Computed values

SiO2 on (001) silicon, Si dangling bond (backed by three Si, a centre of the Pb family) near the interface, 0.9 Å into the Si from interface 1, total charge +1, reaction: Si-H + H on an anion → bare Si + H2; DFT (r2SCAN) (remark: one path at one site in one model; the H2 is bound to the site; may include a change elsewhere in the stack; the reactants have a lower arrangement; the same calculation in HSE06 missed its lab check); energy of the initial state relative to the neutral dangling bond alone, H2 in the gas and a hole at the valence edge of Si: 0.04 eV
Si dangling-bond defect of the Si_2O≡Si type near the interface of HfO2 on Si(001), 0.4 Å into the Si from interface 1, the upper (001) face of Si against HfO2, total charge +1, reaction: Si-H + H on an anion → bare Si + H2; HISS (remark: one path at one site in one model; the same calculation in HSE06 missed its lab check); energy of the initial state relative to the neutral dangling bond alone, H2 in the gas and a hole at the valence edge of Si: -2.90 eV
Si4O5N2 on (001) silicon, Si dangling bond (backed by three Si, a model of the Pb1 centre) near the interface, 1.0 Å into the Si from interface 2, total charge +1, reaction: Si-H + H on an anion → bare Si + H2; HISS (remark: one path at one site in one model; the H2 is bound to the site; the same calculation in HSE06 missed its lab check); energy of the initial state relative to the neutral dangling bond alone, H2 in the gas and a hole at the valence edge of Si: -0.70 eV; energy of the transition state relative to the neutral dangling bond alone, H2 in the gas and a hole at the valence edge of Si: -0.08 eV; energy of the final state relative to the neutral dangling bond alone, H2 in the gas and a hole at the valence edge of Si: -0.21 eV
•Si≡Si3 defect near the HfSiO4/Si(001) interface, 0.5 Å into the Si from interface 2, the lower (001) face of Si against HfSiO4, total charge +1, reaction: Si-H + H on an anion → bare Si + H2; HISS (remark: one path at one site in one model; the H2 is bound to the site; the reactants have a lower arrangement; the same calculation in HSE06 missed its lab check); energy of the initial state relative to the neutral dangling bond alone, H2 in the gas and a hole at the valence edge of Si: -1.59 eV